1. hexagonal wurtzite Al$_{0.67}$Sc$_{0.33}$N(0001) slab between the Ir-terminated (001) surfaces of two IrAl electrodes shorted together, 8 cation planes thick, ordered alloy with zigzag chains of the rarer cation, CsCl-type IrAl strained to fit the film, abrupt single-domain model, polarized from bottom to top, with one N moved from the film's outermost layer into the electrode at the bottom interface, one per 83 Å², neutral cell, planes counted from the interface that the polarization points away from: r2SCAN+rVV10 (remark: not checked against measurements; the electrode is strained by up to 5.7%) defect-induced band shift in cation layer 7 with respect to the Fermi level -0.09 eV, defect-induced band shift in cation layer 8 with respect to the Fermi level -0.08 eV
2. a shorted capacitor of polar (Pca21) ZrO2 (001) between Ir(110) electrodes, 8 cation planes thick, fcc Ir strained to fit the film, abrupt single-domain model, polarization counted from cubic fluorite, polarized from bottom to top, with one O moved from the film's outermost layer into the electrode at the top interface, one per 80 Å², neutral cell, planes counted from the interface that the polarization points away from: r2SCAN+rVV10 (remark: not checked against measurements; an electrode reconstructed; the defect may be spread over several sites) defect-induced band shift in cation layer 7 with respect to the Fermi level -0.02 eV, defect-induced band shift in cation layer 8 with respect to the Fermi level 0.00 eV
3. short-circuited Al(111)/wurtzite Al$_{0.67}$Sc$_{0.33}$N(0001)/Al(111) capacitor, 8 cation planes thick, ordered alloy with zigzag chains of the rarer cation, fcc Al strained to fit the film, abrupt single-domain model, polarized from bottom to top, with one N vacancy in the layer of cation plane 6 from the bottom, one per 55 Å², neutral cell, planes counted from the interface that the polarization points away from: r2SCAN+rVV10 (remark: not checked against measurements; an electrode reconstructed) defect-induced band shift in cation layer 7 with respect to the Fermi level -0.43 eV, defect-induced band shift in cation layer 8 with respect to the Fermi level -0.12 eV